When a surface As atom (bonded to Ga, and to O and Ru of the adsorbate; 1.5 Å above the adsorbate-free surface's top heavy atom) beside intact adsorbed RuO4 on clean In₀.₅Ga₀.₅As(110) (θ = 0.69 nm⁻²) is calculated with HSE06 ΔSCF on r²SCAN+rVV10 geometries (remark: its lab check passed, but had no case like this; the alloy is an ordered stand-in; a bond of the surface opens; less sure, as electrons probably drifted into a level that the hole pulls down), the E_B(As 3d5/2) − E_B(substrate As 3d5/2) is 1.52 eV.

We ran HSE06 ΔSCF on r²SCAN+rVV10 geometries on a surface As atom (bonded to 3 Ga, and to F of the adsorbate; 0.4 Å below the adsorbate-free surface's top heavy atom) beside reacted F2 (split into F (on As) and F (on Ga)) on clean GaAs(110) (θ = 0.74 nm⁻²) (remark: its lab check passed, but had no case like this; other products may be lower) and found that its E_B(As 3d5/2) − E_B(substrate As 3d5/2) is 1.41 eV.